r²SCAN+rVV10 gives the titanium interstitial (Ti$_{i}$) in cristobalite-like germanium(IV) selenide (#122) (remark: a lower state may be missing; the spin is unsure) a unpaired electrons (charge +3) of 1, a unpaired electrons (charge +2) of 2, a unpaired electrons (charge 0) of 2, a unpaired electrons (charge -1) of 1, a unpaired electrons (charge -2) of 0.0 and a unpaired electrons (charge -3) of 1.
ωB97X-D3(BJ) gives gaseous GaCl2(NiPr2) (name: dichloro(diisopropylamido)gallium) a Ga-Cl distance (center to ligand) of 2.131 Å, a Ga-N distance of 1.796 Å, a Cl-Ga-Cl angle of 115 degrees, a smallest Cl-Ga-N angle of 120 degrees and a largest Cl-Ga-N angle of 125 degrees.
DFT (r2SCAN) gives an O atom (bonded to 2 In and 1 Zn; 2.67 Å from the defect) at an O vacancy holding one H (charge +1; as H on metal; the missing O was bonded to 3 In; nearest metals In at 2.1 Å, In at 2.2 Å, In at 2.6 Å, Ga at 2.7 Å and Ga at 3.2 Å) in a-InGaZnO (In:Ga:Zn = 2:1:3) (remark: not checked against measurements; a learned potential made the glass; without the cell's charged background, about 0.2 eV higher per unit of positive charge; with the core hole its sign may differ) an initial-state O 1s binding-energy shift (relative to its element's mean in the defect-free film) of -0.33 eV and an initial-state O 1s binding-energy shift (relative to the same atom without the defect) of 0.19 eV.
hybrid DFT (HSE06) predicts that the magnesium–vacancy complex (Mg$_{Hf}$–V$_{O}$) in ordered Hf$_{0.5}$Zr$_{0.5}$O$_2$ (#7) (polar orthorhombic phase, Hf and Zr in alternate (001) planes, charge -1, spin 1/2, on the O site with 2 Hf and 1 Zr at a mean 2.11 Å, about C1 symmetry, nucleus: Zr with 6 O at 2.02 to 2.23 Å, with the most spin) (remark: the isotropic part is numerically unsure by about 3 MHz; the isotropic part lacks core polarization) has an isotropic ⁹¹Zr hyperfine coupling a of -93.0 MHz.
PBEsol on r²SCAN geometries predicts that the recoil ejection of HfCl from the surface of rearranged form of bare monoclinic HfO2(001), then modified (added HCl: 2.8 per nm²) (kick along the outward normal to the group HfCl as a whole, which has 5 Hf-O bonds to the surface and whose Hf lies 2.05 Å below the highest atom, 1.06 nm² cell at 0 K) (remark: not checked against measurements) has a frozen-atom removal energy (to take neutral HfCl far away with every atom frozen) of 19.79 eV.
transition-state theory on r²SCAN+rVV10 gives one CH4 molecule in hydrogenated amorphous silicon, with 10% H (modelled as H12Si108) (at one cell's bottleneck, in a ring of 10 Si atoms, centred 2.05 Å from the nearest atom of the undisturbed glass, closest contact H to Si 1.78 Å) (remark: not checked against measurements; a learned potential made the glass; bonds of the glass change; a lower path may be missing; uncertain by an order of magnitude or more; a real film may be far more permeable) a log10 of the permeability in mol/(m s Pa) (that cell's, dilute gas, 25 °C) of -101.0, a log10 of the permeability in mol/(m s Pa) (that cell's, dilute gas, 200 °C) of -69.4 and a log10 of the permeability in mol/(m s Pa) (that cell's, dilute gas, 400 °C) of -53.4.
transition-state theory on HSE06-D3(BJ)//r²SCAN+rVV10 with a CCSD(T) cluster correction predicts that the reaction N-Si(SiCl3)(NH2)2* + NH3 → N-Si(NH2)3* + SiHCl3 (co-reactant's ligand exchange; following N-H* + Si2Cl6 → N-Si(SiCl3)Cl2* + HCl and then N-Si(SiCl3)Cl2* + NH3 → N-Si(SiCl3)Cl(NH2)* + HCl and then N-Si(SiCl3)Cl(NH2)* + NH3 → N-Si(SiCl3)(NH2)2* + HCl; the grafted Si is bonded to one NH of the surface; SiCl3 = trichlorosilyl) on NH$_2$/NH-terminated β-Si$_3$N$_4$(0001) (6.0 and 6.0 nm⁻², respectively) (1.50 nm² cell) (remark: r2SCAN+rVV10 missed its lab check on barriers) has a log10 of the rate constant of crossing the barrier in s⁻¹ (from the adsorbed state, 300 °C) of 3.7 and a log10 of the rate constant of crossing the barrier in s⁻¹ (from the adsorbed state, 400 °C) of 4.7.
harmonic transition-state theory on optB88-vdW//rev-vdW-DF2 predicts that the reaction Ru(Me-amd)2(CO)2* + O* → Ru(Me-amd)2(CO)* + CO2* on Ru(10-15) precovered with 5.9 O per nm² (1.69 nm² cell, Me-amd: N,N'-dimethylacetamidinate) (remark: the same calculation in rev-vdW-DF2 missed its lab check on clean surfaces' barriers; the layer rearranges into a higher form than its reference, and a lower one may exist; the search may have missed a lower arrangement of the layer; the barrier may be too low, as DFT didn't follow the whole path; DFT didn't follow the whole path; may be too fast, as any rise to the separated fragments isn't counted) has a log10 of the forward rate constant in s⁻¹ (200 °C, per site at unit coverages) of -5.0, a log10 of the forward rate constant in s⁻¹ (300 °C, per site at unit coverages) of -1.9 and a log10 of the forward rate constant in s⁻¹ (400 °C, per site at unit coverages) of 0.2.
LDA + Kubo-Greenwood on PBEsol geometries predicts that randomly placed interstitial C atoms in CoAl (Pm-3m) (6.1 per 100 lattice sites, begun with parallel moments, atoms at rest, averaged over directions) (remark: not checked against measurements; functionals differ widely on it; not fully relaxed) has a residual resistivity of one spin channel alone (spin parallel to the starting moments) of 220 μΩ cm and a residual resistivity of one spin channel alone (spin antiparallel to the starting moments) of 300 μΩ cm.
HSE06 on r²SCAN geometries gives the Ga vacancy at the Ga core of the Lomer edge dislocation in GaP (F-43m) (Burgers vector 1/2⟨110⟩, line along ⟨110⟩, glide plane (001), core structure: 5/7 ring, one defect per 15.4 Å of line) (remark: the same calculation in r2SCAN missed its lab check in Si; may be much too strong, as the cell's other dislocations add to the shear; includes the potential of a charged line, which depends on the cell; the crystal between the cell's cores is strongly sheared; a neighbour fills the vacancy at the core or in the bulk) a binding energy to the dislocation (positive if they attract, Fermi level at mid-gap, charge +1 at the core and -2 in the bulk) of 2.81 eV, a binding energy to the dislocation (positive if they attract, charge +1) of 3.13 eV and a binding energy to the dislocation (positive if they attract, charge -3) of 0.46 eV.
a collision-limit estimate on PBE0-D3(BJ) predicts that the gas-phase reaction [Zr(SiH3)4]2 → 2 Zr(SiH3)4 (remark: not checked against measurements; a species has a lower, rearranged form) has a log10 of an upper bound on the high-pressure rate constant in s⁻¹ (200 °C) of -27.0, a log10 of an upper bound on the high-pressure rate constant in s⁻¹ (300 °C) of -18.1 and a log10 of an upper bound on the high-pressure rate constant in s⁻¹ (400 °C) of -11.9.
PBEsol on r²SCAN geometries predicts that cadmium diffusing by the vacancy mechanism in Ta$_2$N (tantalum heminitride) (#162) (on Ta's site, paired with a vacancy of Ta) (remark: the same calculation in r2SCAN missed its lab check) has an activation energy of diffusion at a fixed vacancy concentration of 3.56 eV.
r²SCAN+rVV10 gives In-Gd co-doped h-BN-like AlN (8.33% In, 8.33% Gd of cation sites), constrained to be planar (stress-free, one quasi-random Al40In4Gd4N48 cell) (remark: not checked against measurements) an energy relative to the wurtzite phase of 279.0 meV per formula unit.
DFT (r2SCAN) predicts that the Rh(111)/Si-terminated 3C-SiC(111) coincidence interface containing Ag (substituting on the most open Rh site, one solute atom per 0.75 nm², matched at 4:3 surface cells, rotated by 30°, SiC strained by 0.7% and 0.7%) (remark: not checked against measurements; an idealized interface, with no sites tried inside the SiC) has a segregation energy from a substitutional site in bulk Rh (negative if bound) of -0.21 eV.
ωB97X-D3(BJ) predicts that Ni(CO)$_3$ + HF → NiHF(CO)$_3$ (gas phase, oxidative addition) (remark: the path may end in a higher isomer of the product) has a Hirshfeld charge on the Ni in the product of 0.04 e.
rev-vdW-DF2 with HSE06 band edges predicts that antimony-site beryllium (Be$_{Sb}$) in antimonselite (antimony(III) selenide) (on the 4c site with 6 Se neighbours at a mean 2.95 Å, with the pure elements as reservoirs) (remark: not checked against measurements) has a formation energy with Fermi level in mid gap of -0.03 eV and a most stable charge with Fermi level in mid gap of -1 e.
hybrid DFT (HSE06) predicts that As on Ge's site next to a vacancy of Ge in rutile GeO2 (P42/mnm) (charge -2, spin 1/2, about C1 symmetry, nucleus: Ge with 6 O at 1.87 to 1.92 Å, 1.92 Å from the atom with the most spin) has a quadrupole coupling eQVzz/h of ⁷³Ge of 13.7 MHz, a field-gradient asymmetry η of 0.18, a net spin on the atom (in its Voronoi cell) of -0.008 electrons, a net s spin on the atom (in its PAW sphere) of -0.004 electrons, a net p spin on the atom (in its PAW sphere) of -0.009 electrons and a net d spin on the atom (in its PAW sphere) of -0.001 electrons.
DFT (r2SCAN) predicts that chromium diffusing by the vacancy mechanism in RhAl (rhodium aluminide) (#221) (on Rh's site, paired with a vacancy of Rh, rich limits set by the pure elements or spontaneous vacancies, ignoring other compounds) (remark: this method missed its lab check; an upper bound; diffusion in real samples may be far faster) has an activation energy of diffusion with equilibrium vacancies (Rh-rich) of 5.33 eV and an activation energy of diffusion with equilibrium vacancies (Al-rich) of 3.55 eV.
r²SCAN + transition-state theory predicts that interstitial H in loosely packed, low-density amorphous InGaZnO$_4$ (4.75 g/cm³) (168-atom sample no. 3) (remark: a learned potential made the glass; the activation energy is too high, to judge by measurements) has a log10 of the defect's diffusivity in cm²/s (charge +1, at 100 °C) of -21.3, a log10 of the defect's diffusivity in cm²/s (charge +1, at 200 °C) of -17.1 and a log10 of the defect's diffusivity in cm²/s (charge +1, at 300 °C) of -14.4.
HSE06 ΔSCF on r²SCAN+rVV10 geometries predicts that a C atom (in C11H19O2Ti; bonded to 3 C and Ti; one of 5 alike) of the adsorbed product of the step O-Ti(C5Me5)(OMe)2* + H2O → O-Ti(C5Me5)(OH)(OMe)* + MeOH (earlier: Ti(C5Me5)(OMe)3 binds at O-H and loses OMe as MeOH) on surface-hydroxylated anatase TiO$_2$(001) (4.7 OH_t/nm²) (coverage 0.78 per nm²) (remark: its lab check passed, but had no case like this; the real surface's full reconstruction is left out; the product may have lower forms) has a core-level C 1s binding energy (from the vacuum level of the adsorbate-free surface, calibrated to one measured line) of 290.54 eV.
DFT (r2SCAN) gives a Zn atom (bonded to 4 O; 3.89 Å from the defect) at interstitial H (charge -1; as a hydroxyl; nearest metals Zn at 2.4 Å, Zn at 2.4 Å, Zn at 2.7 Å, Zn at 2.8 Å and Zn at 2.9 Å) in amorphous indium-zinc oxide (1:3 In:Zn) (remark: not checked against measurements; a learned potential made the glass; it may ionize in a larger cell; metals trap two of the electrons, and in HSE06 such forms are almost never as stable as charge +1; includes a lasting rearrangement of the glass; without the cell's charged background, about 0.2 eV higher per unit of positive charge; with the core hole its sign may differ) an initial-state Zn 1s binding-energy shift (relative to its element's mean in the defect-free film) of -0.31 eV and an initial-state Zn 1s binding-energy shift (relative to the same atom without the defect) of 0.00 eV.
rev-vdW-DF2 gives Ir(acac)(CO)2 adsorbed on Ir(211) precovered with 7.7 CO per nm² (1.82 nm² cell, acac: acetylacetonate) (remark: an adsorbed state may be short-lived; it may split as it lands) a longest Ir-C bond length within the adsorbate of 2.11 Å.
HSE06 ΔSCF on r²SCAN geometries predicts that an O atom (neighbours Ga at 1.88 Å (which has 5 O), Zn at 1.98 Å (4 O), In at 2.12 Å (6 O), Ga at 2.22 Å (5 O)) in a-InGaZnO (In:Ga:Zn = 3:2:1) (defect-free, quenched sample 4) (remark: not checked against measurements; a learned potential made the glass) has a core-level O 1s binding-energy shift (relative to its element's mean in the defect-free film) of -0.02 eV.
HSE06 on r²SCAN geometries predicts that an O atom (bonded to 2 In, 1 Ga and 1 Zn; 3.28 Å from the defect) at interstitial H (charge -1; as H on metal; nearest metals In at 1.7 Å, Ga at 2.6 Å, In at 2.7 Å, Ga at 2.8 Å and Zn at 2.8 Å) in a-InGaZnO (In:Ga:Zn = 1:4:1) (remark: such values missed their lab check; a learned potential made the glass; usually not the lowest form at this charge) has a quadrupole coupling C_Q of ¹⁷O of 2.27 MHz.